Calculated properties

beta-silicon nitride, iron interstitial (Fe_i), charge -2, spin 1, about Cs symmetry, nucleus: Si with 4 N at 1.71 to 1.79 Å and 1 Fe at 2.35 Å, 2.35 Å from the atom with the most spin
functional: r2SCAN on HSE06 geometries
remark: the isotropic part lacks core polarization
²⁹Si Fermi contact term: 5.69 MHz
A_dip(²⁹Si) (A∥ = A_iso + 2A_dip): -0.28 MHz

IGZO (InGaZnO4) (P2/m, no. 10), vacancy–nitrogen complex (VIn–NO), Ga and Zn ordered in rows, charge 0, spin 1, on the In site with 6 O at a mean 2.19 Å and the O site with 1 Ga and 3 In at a mean 2.15 Å, about C1 symmetry, nucleus: In with 5 O at 2.09 to 2.26 Å and 1 N at 2.45 Å, 2.45 Å from the atom with the most spin
functional: r2SCAN on HSE06 geometries
NQCC of ¹¹⁵In: 203 MHz
net unpaired spin inside the atomic Voronoi polyhedron: 0.035 electrons

dissociation step *Ru(CO)3 → *Ru(CO)2 + *CO on the (0001) facet of Ru
functional: RPBE//rev-vdW-DF2
remark: this method puts whole depositions too far uphill
energy change of the surface reaction, each species adsorbed on its own: -0.05 eV

isolated system of one neutral silicon atom and one neutral krypton atom, lowest state found, referenced to the free atoms
functional: scalar-relativistic r2SCAN
remark: not checked against measurements
E_int at R = 0.5 Å: 1045.0 eV
E_int at R = 0.6 Å: 592.7 eV
E_int at R = 0.7 Å: 353.9 eV
E_int at R = 0.8 Å: 227.0 eV
E_int at R = 0.9 Å: 153.2 eV
E_int at R = 1 Å: 105.8 eV

gaseous Ni(OAc)2
functional: PBE0-D3(BJ)
remark: a ground state's spin is unsure
closest Ni-O separation between the central atom and its ligands: 1.968 Å
d_max(Ni-O), center to ligand: 2.002 Å
partial charge on the central Ni from IAO population analysis: 1.28 e
Bader charge of the central Ni atom: 1.28 e

slab model of the orthorhombic Pca21 HfO2 (101) surface (free-standing, 8 cation layers), polarized along c, with Cl⁻ and H⁺ adsorbed on the positive and negative surfaces respectively, each at a coverage of 1 per 36 Å²
functional: r2SCAN+rVV10
remark: not checked against measurements
surface stress σs parallel to the 5.01 Å side of the cell (+ tensile, − compressive): 0.29 N/m
in-plane surface stress normal to the 5.01 Å lattice vector (positive = tensile): 3.51 N/m
shear surface stress along the 5.01 Å cell edge (absolute value): 1.11 N/m

gas-phase ion-pair formation e⁻ + Ta(NtBu)(NEtMe)2 → Ta(NEtMe)2⁺ (rearranged) + NtBu⁻ + e⁻
functional: B2GP-PLYP-D3(BJ)//ωB97X-D3(BJ)
remark: not checked against measurements; a ground state's spin is unsure
thermodynamic threshold (T = 0 K): 11.37 eV

reaction Ru(dmbd)(CO)3(g) + 6 Al(C2H5)3(g) → RuAl6(s) + dmbd(g) + 9 C2H4(g) + 9 C2H6(g) + 3 CO(g), dmbd: 2,3-dimethylbutadiene
functional: RPBE//rev-vdW-DF2
remark: this method missed its lab check, putting depositions too far uphill
electronic contribution to the reaction energy: -0.25 eV
ΔG_rxn (200 °C, each gas at 1 bar): -9.87 eV
ΔG_rxn (300 °C, each gas at 1 bar): -11.73 eV
ΔG_rxn (400 °C, each gas at 1 bar): -13.55 eV

gaseous Ge(nacnac)2, nacnac: N,N'-dimethyl-2,4-pentanediiminato
functional: ωB97M(2)//PBE0-D3(BJ)
remark: a ground state's spin is unsure
relative energy of the triplet state (singlet = 0): 2.0 kJ/mol

amorphous Al2O3 with 7.2 OH/nm², inhibitor layer of ethanol (bound by EtOH + OH* → C2H5O* + H2O), simulation cell cross-section 1.11 nm²
functional: optB88-vdW//r2SCAN+rVV10
remark: r2SCAN+rVV10 missed its lab check on layers' densities and losses; one patch of a glass that a learned potential made; the slab has a lower form
saturation packing density, limited by available sites or by a loss of over 0.6 eV in energy gain relative to the first molecule: 5.4 molecules per nm²

Ce-substituted Pca2₁ HfO2, 37.5% of cation sites, 0 GPa, Hf20Ce12O64 quasirandom supercell, single configuration, single domain, 1-axis on the long axis, 3-axis on the polarization vector as defined from cubic fluorite
functional: HSE
remark: not checked against measurements; the polar phase is strongly distorted
piezoelectric modulus e31: 0.24 C m⁻²
piezoelectric modulus e32: 0.04 C m⁻²
piezoelectric modulus e15: -0.13 C m⁻²
piezoelectric modulus e24: 0.58 C m⁻²

gaseous TiBr4, name: titanium tetrabromide
functional: ωB97X-D3(BJ)
zero-point energy correction: 0.119 eV
min. harmonic vib. freq.: 71 cm⁻¹
maximum harmonic vibrational wavenumber: 418 cm⁻¹

IrH(PF3)2(ads) → Ir(PF3)2(ads) + H(ads) on Si-terminated IrSi(011) (axes b < a < c)
functional: rev-vdW-DF2
remark: this method puts whole depositions too far uphill
energy change of the surface reaction, each species adsorbed on its own: -0.13 eV

gas-phase dissociative electron attachment e⁻ + PhSH → Ph⁻ + SH, parent molecule: benzenethiol
functional: r2SCAN-D4//ωB97X-D3(BJ)
remark: not checked against measurements
thermodynamic threshold (T = 0 K): 2.67 eV

dissociation of adsorbed cyclo[CCH(O)CH2CH2CCHCHCH] into cyclo[C(O)CCHCHCHCCH2CH2]* and H* on Rh(211)
functional: r2SCAN+rVV10//rev-vdW-DF2
remark: not checked against measurements; the slab's lower magnetic state isn't used
energy change of the surface reaction, each species adsorbed on its own: -0.29 eV

HF adsorbed on an α-cristobalite SiO2(101) slab carrying 4.9 NH2 per nm², molecular adsorbate, areal density 0.61 nm⁻²
functional: ωB97M-V//r2SCAN+rVV10
remark: not checked against measurements; the surface is metastable, as it has a lower form
E_ads (negative for stable adsorption): -0.61 eV

gaseous WCl4, name: tungsten tetrachloride
functional: binary-encounter-Bethe (BEB) theory on Hartree-Fock orbitals with an ωB97M-V threshold
remark: not checked against measurements; Hartree-Fock's electronic state may differ from DFT's
total cross section for ionization by electron impact at 70 eV: 16.0 Å²
total cross section for ionization by electron impact at 100 eV: 15.5 Å²
total cross section for ionization by electron impact at 200 eV: 12.2 Å²
total cross section for ionization by electron impact at 500 eV: 7.08 Å²
total cross section for ionization by electron impact at 1000 eV: 4.27 Å²

Al–amidinate bond cleavage on Al/Co-terminated CoAl(110) (Al(iPr-amd)Cl2* → AlCl2* + iPr-amd*), iPr-amd: N,N'-diisopropylacetamidinate
functional: harmonic transition-state theory on r2SCAN+rVV10//rev-vdW-DF2
remark: the same calculation in rev-vdW-DF2 missed its lab check on barriers; the slab's lower magnetic state isn't used
300 °C reverse rate constant per site at unit coverages, log10(k/s⁻¹): 10.3
log10 of the fraction of gas-phase collisions with the surface that lead to reaction at 300 °C: 0.0

gas-phase reaction e + RuHF2 → RuF2 + H⁺ + 2e
functional: ωB97M-V//ωB97X-D3(BJ)
remark: not checked against measurements
thermodynamic threshold (T = 0 K): 15.76 eV

c-silicon, carbon–gold complex (CSi–AuSi), μ_tot(q = 0) = 1 μB, μ_tot(q = -1) = 2 μB
functional: HISS
remark: the spin is unsure; such values missed their lab check
Eem for electron capture at q = 0 (vertical, if radiative): 0.55 eV
vertical electron photoionization energy of the defect in charge state -1: 0.82 eV
vertical transition energy for radiative hole capture, initial charge state -1: 0.60 eV
vertical optical transition energy for hole ionization at q = 0: 0.87 eV

isolated system of one neutral titanium atom and one neutral cadmium atom, for the lowest-energy unrestricted determinant found
functional: scalar-relativistic r2SCAN
remark: the basis may hold a barely bound electron too tightly
spin-squared expectation value ⟨S²⟩ at 0.25 Å: 2.00

dissociation of adsorbed cyclo[C(CHCH)CHCHCHCHCH] into cyclo[C(CHC)CHCHCHCHCH]* and H* on Mo(111)
functional: rev-vdW-DF2
length of the breaking C-H bond in the transition state: 1.51 Å
ν‡ (magnitude of the imaginary frequency, fixed slab): 844 cm⁻¹
net QTAIM charge on the adsorbate in the transition state: -1.66 e
ZPE correction to the forward barrier: -0.04 eV

Si-O hydrolysis aided by H2PO4⁻ (aqueous, SiO2 modeled as the cluster Si(OH)3-OSiH3), explicit solvation by 3 further H2O, 1 mol dm⁻³ etchant, by an associative mechanism
functional: LC-ωPBE-D3(BJ)/SMD//B3LYP-D4
remark: this method missed its lab check
activation free energy at 25 °C (largest rise from the reactants or any earlier minimum): 52.9 kJ/mol
per-bond log10 TST rate (rate in s⁻¹) for 1 M etchant at T = 25 °C: 3.5

La2Li2Si3 (Cmcm, no. 63), geometry optimized at the r²SCAN level, axis convention a < c < b
functional: r²SCAN
ballistic-limit conductance per cross-sectional area, current crossing the (111) plane: 0.101 ×10¹⁵ S/m²